First-principles data

- bare copper(111), reaction MoO2Cl2 → MoO2Cl* + Cl* at a full inhibitor layer of butylphosphonic acid (bound by BuPO3H2 → PC4H10O3* + ½ H2; 5.4 per nm²), 1.48 nm² supercell: r²SCAN+rVV10 (remark: not checked against measurements; from a constrained structure, not a true saddle; includes a rearrangement of the surface; the inhibitors move aside, over an unknown barrier; the top may be a constrained point on the way into the layer) energy of the transition state with respect to the separated reactants 1.57 eV, shift of the transition-state energy by the inhibitor, inhibited less uninhibited surface, each at its best site 2.94 eV
- bare molybdenum(110), reaction MoO2(acac)2 → C10H13MoO6* + H* (by C-H scission; MoO2(acac)2 = bis(acetylacetonato)dioxomolybdenum) at a full inhibitor layer of (dimethylamino)trimethylsilane (bound by SiMe3(NMe2) → SiC5H14N* + ½ H2; 2.0 per nm²), less one molecule per cell,, 1.54 nm² supercell: r²SCAN+rVV10 (remark: not checked against measurements) energy of the transition state with respect to the separated reactants -5.53 eV, activation barrier from the adsorbed state 0.19 eV, shift of the transition-state energy by the inhibitor, inhibited less uninhibited surface, each at its best site 1.00 eV, adsorbed-product state energy with respect to the isolated reactants -6.22 eV
- amorphous SiO2 with 4.1 OH/nm², reaction Ru(C6H6)(chd) → Ru(C6H6)* + chd (Ru(C6H6)(chd) = (benzene)(1,3-cyclohexadiene)ruthenium) at a full inhibitor layer of bis(dimethylamino)dimethylsilane (bound by SiMe2(NMe2)2 + H* → SiC4H12N* + C2H7N; 2.1 per nm²), 1.45 nm² supercell: optB88-vdW//r²SCAN+rVV10 (remark: not checked against measurements; from a constrained structure, not a true saddle; includes a rearrangement of the surface; one patch of a glass that a learned potential made; the constraint may raise the top; the products lie above the transition state; the slab has a lower form) energy of the transition state with respect to the separated reactants 2.51 eV, shift of the transition-state energy by the inhibitor, inhibited less uninhibited surface, each at its best site 2.17 eV
- amorphous Al2O3 with 7.2 OH/nm², reaction [C6H5N]H* + AlMe2(OiPr) → [C6H5N]AlMe(OiPr)* + CH4 (AlMe2(OiPr) = isopropoxodimethylaluminium) at a full inhibitor layer of aniline (bound by aniline + OH* → C6H6N* + H2O; 4.5 per nm²), less one molecule per cell,, 1.11 nm² supercell: optB88-vdW//r²SCAN+rVV10 (remark: not checked against measurements; one patch of a glass that a learned potential made; the slab has a lower form) energy of the transition state with respect to the separated reactants -0.14 eV, activation barrier from the adsorbed state 0.99 eV, adsorbed-product state energy with respect to the isolated reactants -1.44 eV, ΔE_rxn (separated reactants → separated products) -1.41 eV
- bare TiN(100), reaction W(CO)6 → W(CO)5* + CO* at a full inhibitor layer of butanethiol (bound by BuSH → C4H9S* + ½ H2; 5.6 per nm²), less one molecule per cell,, 1.78 nm² cell: optB88-vdW//r²SCAN+rVV10 (remark: not checked against measurements; an unconfirmed saddle; the reference layer relaxed to a lower form) energy of the transition state with respect to the separated reactants 2.28 eV, shift of the transition-state energy by the inhibitor, inhibited less uninhibited surface, each at its best site 3.14 eV
- amorphous HfO2 with 6.7 OH/nm², reaction O-H* + SiMe2(nBu)(NMe2) → O-SiMe2(nBu)* + HNMe2 (SiMe2(nBu)(NMe2) = butyl(dimethylamino)dimethylsilane), 1.19 nm² supercell: optB88-vdW//r²SCAN+rVV10 (remark: r2SCAN+rVV10 missed its lab check on barriers; one patch of a glass that a learned potential made) energy of the transition state with respect to the separated reactants -0.48 eV
- amorphous MoO3 with 4.1 × 10¹⁴ OH/cm² (model of Mo native oxide), reaction O-H* + Ru(acac)3 → O-Ru(acac)2* + Hacac (Ru(acac)3 = tris(acetylacetonato)ruthenium), 1.46 nm² supercell: r²SCAN+rVV10 (remark: this method missed its lab check on barriers; from a constrained structure, not a true saddle; one patch of a glass that a learned potential made) energy of the transition state with respect to the separated reactants -0.76 eV
- Hf2Si2O5N2 in non-crystalline form, reaction Si-N + NH3 → Si-NH2 + H-N of one molecule with one Si-N bond, mean from a sample of 3 typical bonds: r²SCAN on r²SCAN+rVV10 geometries (remark: barely checked against measurements; a learned potential made the glass; probably about 0.2 eV too low, to judge by coupled cluster on molecules; the search is unsure in glasses with a metal; at some sites the attacked bond doesn't fully break; at some sites a higher saddle may lie on the way) E(TS) − E(free molecule) − E(empty glass) 2.45 eV
- OSG (SiCOH) with one methyl group per Si atom (modeled as Si22C22O33H66), reaction Si-O + HF → Si-F + H-O of one molecule with one Si-O bond, search over bonds of this kind, lowest result: r²SCAN+rVV10 (remark: barely checked against measurements; the glass is a bond-switching model; probably about 0.2 eV too low, to judge by coupled cluster on molecules; a higher saddle may lie on the way) E(TS) − E(free molecule) − E(empty glass) 0.56 eV
- bare W(110), reaction HfCp(NMe2)3 → C11H22HfN3* + H* (by C-H scission; HfCp(NMe2)3 = (cyclopentadienyl)tris(dimethylamido)hafnium) at a full inhibitor layer of methanesulfonic acid (bound by MeSO3H → CH3SO3* + ½ H2; 6.1 per nm²), less one molecule per cell,, 1.48 nm² cell: optB88-vdW//r²SCAN+rVV10 (remark: not checked against measurements; a lower path may exist; the inhibitors move aside, over an unknown barrier) energy of the transition state with respect to the separated reactants 1.58 eV, activation barrier from the adsorbed state 2.62 eV, shift of the transition-state energy by the inhibitor, inhibited less uninhibited surface, each at its best site 4.10 eV
- Si27C18O45H54 model of porous organosilicate glass (SiCOH) with two methyls for every three silicon atoms, reaction Si-O + HF → Si-F + H-O of one molecule with one Si-O bond, for one 1.64 Å Si–O bond selected for low transition-state energy, attacked Si coordinated by 3 O and 1 C, leaving O by 2 Si, Si–O–Si angle 128°: PBE0-D3(BJ) on r²SCAN+rVV10 geometries (remark: barely checked against measurements; the glass is a bond-switching model; probably about 0.2 eV too low, to judge by coupled cluster on molecules) E(TS) − E(free molecule) − E(empty glass) 0.80 eV, activation energy Ea from the lowest-energy pre-reaction state at the bond 1.06 eV
- bare ruthenium(0001), reaction RuCp2 → C10H9Ru* + H* (by C-H scission; RuCp2 = bis(cyclopentadienyl)ruthenium) at a full inhibitor layer of butylphosphonic acid (bound by BuPO3H2 → PC4H10O3* + ½ H2; 5.7 per nm²), less one molecule per cell,, 1.57 nm² supercell: rev-vdW-DF2//r²SCAN+rVV10 (remark: not checked against measurements; an unconfirmed saddle; the reference layer relaxed to a lower form; the top may be a constrained point on the way into the layer) energy of the transition state with respect to the separated reactants 1.66 eV, activation barrier from the adsorbed state 2.10 eV, shift of the transition-state energy by the inhibitor, inhibited less uninhibited surface, each at its best site 3.38 eV
- clean Ge(001)-(2×1) surface, reaction AsH3(g) → AsH2* + H* (dissociative adsorption; AsH2 goes to the Ga atom and H to the Ge atom) at the two atoms of one dimer (bare Ge and bare Ga), 2.56 nm² surface cell: RPBE//r²SCAN+rVV10 (remark: r2SCAN+rVV10 missed its lab check on barriers; a higher saddle may lie on the way) ETS − E(separated reactants) 0.38 eV, reverse activation barrier Ea(rev) 1.08 eV
- a-Si3N4 surface bearing 4.3 NH2 groups and 4.3 NH groups per nm², reaction N-H* + Hf(MeCp)2Me(OMe) → N-Hf(MeCp)2Me* + MeOH (Hf(MeCp)2Me(OMe) = methoxo(methyl)bis(methylcyclopentadienyl)hafnium) at a full inhibitor layer of acetic acid (bound by AcOH + NH2* → C2H3O2* + NH3; 4.3 per nm²), less one molecule per cell,, 1.16 nm² supercell: optB88-vdW//r²SCAN+rVV10 (remark: not checked against measurements; a spectator ligand has slipped on or left its metal; its edge-sharing tetrahedra may be unusually reactive; one patch of a glass that a learned potential made; the slab has a lower form) energy of the transition state with respect to the separated reactants 1.13 eV, activation barrier from the adsorbed state 2.47 eV, shift of the transition-state energy by the inhibitor, inhibited less uninhibited surface, each at its best site 1.37 eV, adsorbed-product state energy with respect to the isolated reactants 0.82 eV, ΔE_rxn (separated reactants → separated products) 1.26 eV
- Si(100)-(2×1):H with one H per dimer atom, reaction [C4H9O3P]H* + Ru(EtCp)2 → [C4H9O3P]Ru(EtCp)* + EtCpH (Ru(EtCp)2 = bis(ethylcyclopentadienyl)ruthenium) at a full inhibitor layer of butylphosphonic acid (bound by BuPO3H2 + H* → PC4H10O3* + H2; 5.1 per nm²), 1.18 nm² supercell: HSE06-D3(BJ)//r²SCAN+rVV10 (remark: not checked against measurements; from a constrained structure, not a true saddle) energy of the transition state with respect to the separated reactants 6.60 eV, activation barrier from the adsorbed state 7.21 eV
- bare (010) surface of β-Ga2O3, ligand transfer O* + MoF6 → O-MoF5* + F*, which hands F to a top Ga atom (originally bonded to 3 O), 1.37 nm² surface cell: rev-vdW-DF2//r²SCAN+rVV10 (remark: not checked against measurements; the surface is metastable, as it has a lower form) ETS − E_separated reactants -1.75 eV, barrier height for the reverse reaction 0.30 eV